DFT results

We ran PBEsol on a neutral B-site vacancy in Hf2BTe (R-3m, no. 166) (supercell of 28 atoms) and found that its N(E) within ~0.4 eV of EF is 0.430 states/eV per atom.
When a neutral Mo-on-Nb antisite defect in Nb2WMo (P4/mmm, no. 123) (supercell of 32 atoms) is calculated with PBEsol, the N(E) within ~0.4 eV of EF is 0.620 states/eV per atom.
When CoCuAl (F-43m) is calculated with LDA, the N(E) within ~0.4 eV of EF is 1.132 states/eV per atom.
We ran PBEsol on Sc on the Ir site in Ba2IrO4 (I4/mmm, no. 139) (1 in every 5 substituted) and found that its N(E) within ~0.4 eV of EF is 0.406 states/eV per atom.
We ran HISS on a neutral O-site vacancy (site 1 of 2) in SrNb5O8 (P4/m, no. 83) (supercell of 28 atoms) and found that its N(E) within ~0.4 eV of EF is 0.146 states/eV per atom.
We ran LDA on YB4 (P4/mbm) and found that its N(E) within ~0.4 eV of EF is 0.113 states/eV per atom.
When a neutral Si-site vacancy (site 2 of 3) in PtCo7Si3Ge (Pm, no. 6) (supercell of 24 atoms) is calculated with PBEsol, the N(E) within ~0.4 eV of EF is 1.085 states/eV per atom, the near-EF spin polarization is -25.13 %, the net spin magnetic moment per cell is 7.878 μ_B and the largest on-site spin moment is 0.835 μ_B.
We ran HSE06 on a neutral Co-site vacancy (next to 9 Co and 3 Ni) in Co4Ni3 (P63/m, no. 176) (supercell of 28 atoms) (remark: doubtful: the cells may be in different spin or electronic states, so their differences needn't come from the stated change) and found that its N(E) within ~0.4 eV of EF is 0.267 states/eV per atom, its near-EF spin polarization is -20.85 %, its net spin magnetic moment per cell is 38.52 μ_B and its largest on-site spin moment is 2.154 μ_B.
We ran optB86b-vdW on TiCu2Al (Fm-3m) and found that its N(E) within ~0.4 eV of EF is 0.463 states/eV per atom.
We ran N12 on Ta4VRe6Si (Amm2, no. 38) and found that its N(E) within ~0.4 eV of EF is 0.450 states/eV per atom and its ΔH_mix relative to V5Re6Si (Cmmm) and Ta5Re6Si (Cmmm) is 25.55 meV per atom.
We ran r2SCAN+SOC on Zn on the vanadium site in L12 VCo3 (1 in every 8 substituted) and found that its N(E) within ~0.4 eV of EF is 0.964 states/eV per atom.
When a neutral Hf-site vacancy in Ti2Al2Hf2C5 (R-3m, no. 166) (supercell of 33 atoms) is calculated with HSE06 (remark: doubtful: the average over energy may be far from the value at the Fermi level itself, and can even change the other way), the N(E) within ~0.4 eV of EF is 0.166 states/eV per atom.
When a neutral Nb vacancy (14-fold site) in Ti4Nb3Pd (Pmmm) (32-atom cell) is calculated with vdW-DF2, the N(E) within ~0.4 eV of EF is 1.438 states/eV per atom.
When a neutral Cu-on-Ag antisite defect (next to 2 Ag, 6 Cu and 4 Sn) in Ag2Cu3NiSn2 (Pm, no. 6) (supercell of 32 atoms) is calculated with PBEsol, the N(E) within ~0.4 eV of EF is 0.366 states/eV per atom.
We ran r2SCAN+SOC on Au substituting for Sb in rhombohedral Sb (R-3m) (1.85% Au) and found that its N(E) within ~0.4 eV of EF is 0.235 states/eV per atom.
We ran HSE06 on W on the Ti site in Sc3Ti2TaN6 (C2/m, no. 12) (1 in every 6 substituted) and found that its N(E) within ~0.4 eV of EF is 0.264 states/eV per atom.
We ran optB88-vdW on ZrTi2TaN4 (P2/m, no. 10) and found that its N(E) within ~0.4 eV of EF is 0.416 states/eV per atom.
We ran r2SCAN+rVV10 on Cr on the Cu site in L10 AuCu (P4/mmm, no. 123) (1 in every 16 substituted) and found that its N(E) within ~0.4 eV of EF is 0.301 states/eV per atom, its near-EF spin polarization is 1.82 %, its net spin magnetic moment per cell is 4.046 μ_B and its largest on-site spin moment is 3.749 μ_B.
When Al on the Fe site in Ba3Fe2SnO9 (P4/mmm, no. 123) (1 in every 4 substituted) is calculated with r2SCAN+rVV10, the N(E) within ~0.4 eV of EF is 0.115 states/eV per atom, the near-EF spin polarization is 8.60 %, the net spin magnetic moment per cell is 11 μ_B and the largest on-site spin moment is 3.590 μ_B.
We ran r2SCAN+SOC on Ta2Nb2TiC5 (R3m, no. 160) and found that its N(E) within ~0.4 eV of EF is 0.317 states/eV per atom.
We ran r2SCAN+SOC on Ga substituting for Si in HfNi4Si2 (P42/mnm) (1 in 8) and found that its N(E) within ~0.4 eV of EF is 0.724 states/eV per atom.
When Co on the Hf site (4-fold site) in Hf3Ge2 (P4/mbm, no. 127) (1 in every 18 substituted) is calculated with BEEF-vdW, the N(E) within ~0.4 eV of EF is 0.626 states/eV per atom, the near-EF spin polarization is -3.34 %, the net spin magnetic moment per cell is 1.73 μ_B and the largest on-site spin moment is 1.627 μ_B.
We ran LDA on Ti5InBi2 (C2/c) and found that its N(E) within ~0.4 eV of EF is 1.080 states/eV per atom.
We ran HISS on Sn on the Ga site in Ba3Ga2Si4 (C2/m, no. 12) (1 in every 6 substituted) and found that its N(E) within ~0.4 eV of EF is 0.347 states/eV per atom.
We ran PBEsol on a neutral Ag-on-W antisite defect in W3Ag (Pm-3m, no. 221) (supercell of 32 atoms) and found that its N(E) within ~0.4 eV of EF is 0.595 states/eV per atom.
When Ca2LaGa6 (P-31m, no. 162) is calculated with HSEsol, the N(E) within ~0.4 eV of EF is 0.368 states/eV per atom.
We ran PBEsol on Ag on the Au site in HfZr2PtAu2Al3 (Amm2, no. 38) (25% Ag doping) and found that its N(E) within ~0.4 eV of EF is 0.457 states/eV per atom.
We ran rev-vdW-DF2 on Co5Al6 (C2/m, no. 12) and found that its N(E) within ~0.4 eV of EF is 0.455 states/eV per atom.
We ran MS1 on LuB2C (Pbam, no. 55) and found that its N(E) within ~0.4 eV of EF is 0.176 states/eV per atom.
We ran r²SCAN on Sc on the Hf site in Hf3ZrC2 (R-3m, no. 166) (1 in every 12 substituted) and found that its N(E) within ~0.4 eV of EF is 0.512 states/eV per atom.
We ran sX-LDA on SrZrPI (R3m) (remark: doubtful: the average over energy may be far from the value at the Fermi level itself, and can even change the other way) and found that its N(E) within ~0.4 eV of EF is 0.555 states/eV per atom.
We ran PBEsol on the (010) facet of ScBiS2 (C2/c, no. 15) (9.1 Å thick) and found that its N(E) within ~0.4 eV of EF is 0.255 states/eV per atom.